Computed values

Task: estimate the PET-MAD-S 1.6 (machine-learned potential) result for an isolated sheet of antimony telluride (+1% biaxial strain in its plane).
Answer: energy difference ΔE with respect to the unstrained lattice 1.321 meV per atom and mean in-plane 2D stress (positive = tensile) 0.671 N/m

Q: What does PET-OMat-S (machine-learned potential) give for Ag2Ni3SbO8 (space group R-3m) (at 8 GPa)?
A: The volume is 12 Å³/atom.